First-principles data

crystal, symmetry, system, theory, remark, result, experimental value
PdBr2 (palladous bromide), "C2/c, no. 15", under +2.4% shear between [001] and [010], GLLB-SC, -, theoretical minimum direct band gap 1.719 eV, -
ordered Ta0.5Nb0.5C, "R-3m, no. 166", "+3% (0001) biaxial strain, out-of-plane dimension fixed", PBE, -, mean NN distance 2.279 Å; minimum first-shell distance around Ta 2.272 Å; distance from Ta to its farthest first-shell neighbor 2.272 Å, -
Y2Ni3Ga9, "Cmcm, no. 63", -, PBE, -, net spin moment 0.00 μB/atom, -
LaYN2, "P4/mmm, no. 123", -, LDA, -, atomic volume 16.0 Å3/atom, -
Nb2CN, Pmm2, "+2% biaxial strain in the (100) plane, other dimensions held", SevenNet-l3i5 (machine-learned potential), without LO-TO splitting, ω_max(Γ) 550 1/cm, -
tetragonal BaNi2As2, I4/mmm, +2.4% uniaxial strain along [110], PBEsol, -, lattice parameter a 4.104 Å; unit-cell edge length c 11.51 Å; volumetric mass density 6.934 g/cc; mean NN distance 2.541 Å; minimum first-shell distance around Ni 2.337 Å; distance from Ni to its farthest first-shell neighbor 2.337 Å, "unstrained BaNi2As2 (ThCr2Si2 type, I4/mmm): a = 4.136, c = 11.66 Å (single crystal, 200 K, single-crystal neutron diffraction)"
Na4CuCoF8, I4/mcm, -, PBE+U, -, atomic volume 13.7 Å3/atom, -
orthorhombic tridymite (silicon(IV) oxide), "C222_1, no. 20", under biaxial strain of -1% in the (001) plane, BKS (force field), -, wavenumber of the lowest-lying optical phonon at the Brillouin zone centre (negative if imaginary) 42.20 1/cm, -
SnSi5, "P2_1/m, no. 11", under biaxial strain of +1% in the (001) plane, r²SCAN, -, distance from Si to its farthest first-shell neighbor 2.604 Å; (001) out-of-plane strain -0.469 %, -
ordered ZnS0.5Se0.5, "P-4m2, no. 115", -, revPBE+D3, -, atomic volume 20.8 Å3/atom, -
LaGa2, "P6/mmm, no. 191", "+1% (0001) biaxial strain, out-of-plane dimension fixed", PBE, -, electronic DOS in a window of about ±0.2 eV centered on the Fermi energy 0.535 states/eV per atom; Fermi-surface average of vF 4.702 10⁵ m/s; energy relative to the unstrained structure 2.447 meV atom⁻¹; ⟨σ∥⟩ (tension positive) 1.808 GPa, -
SnSi5C6, "R3, no. 146", -, MACE-MPA-0 (machine-learned potential), -, polycrystalline shear modulus in the Voigt-Reuss-Hill approximation 133.5 GPa; Young's modulus (Voigt–Reuss–Hill average) 324.9 GPa; elastic stiffness coefficient c11 394.3 GPa; elastic stiffness coefficient c12 111.2 GPa; elastic stiffness coefficient c13 68.50 GPa; elastic stiffness coefficient c33 434.5 GPa, -
GeSi6C7, "R3m, no. 160", -, SevenNet-0 (machine-learned potential), -, elastic stiffness coefficient c44 102.6 GPa, -
SrIn2Ag, "P4/mmm, no. 123", -, PBE+D4, -, theoretical band gap 0.00 eV, -
Pd2Ge, "P6_3/mmc, no. 194", -, PET-MAD-S 1.6 (machine-learned potential), -, enthalpy of formation -0.41 eV atom⁻¹, -
Sn3SiO8, Cmmm, "+3% biaxial strain in the (100) plane, other dimensions held", MACE-MPA-0 (machine-learned potential), -, energy relative to the unstrained structure 29.22 meV atom⁻¹; ⟨σ∥⟩ (tension positive) 12.93 GPa, -
Rb2PtH4, "I4/mmm, no. 139", -, HSE06, -, theoretical band gap 3.65 eV, -
NbPI, "P-6m2, no. 187", -, PBE+D3(BJ), -, electronic DOS in a window of about ±0.2 eV centered on the Fermi energy 0.606 states/eV per atom, -
InB3N4, "P-6m2, no. 187", -, LDA, -, atomic volume 11.5 Å3/atom, -
Ba (elemental barium), "Im-3m, no. 229", -, PBEsol, -, lattice parameter a 4.878 Å; volumetric mass density 3.928 g/cc; mean NN distance 4.225 Å, "a = 5.025 Å (293 K), density 3.59 g/cm³"
Ce2YScO6, "P3m1, no. 156", under 2 GPa, LAK, -, net spin moment 0.20 μB/atom, -
ordered In0.75Al0.25P, "Pmmm, no. 47", -, PBEsol, -, atomic volume 19.9 Å3/atom, -
ordered Zr0.5Hf0.5O2, "P-4m2, no. 115", +2.4% [110] uniaxial strain, PET-OMat-S (machine-learned potential), -, "energy relative to the unstrained structure 8.024 meV atom⁻¹; σ (uniaxial, tension positive) 9.404 GPa", -
hexagonal tungstia, "P6/mmm, no. 191", +0.8% [0001] uniaxial strain, HSE06@PBE, -, theoretical band gap 2.19 eV, "WO3 (hexagonal, P6/mmm): optical gap 3.17 eV (nanostructure, hydrothermal nanosheet film grown with 20% ethanol, UV-Vis Tauc plot)"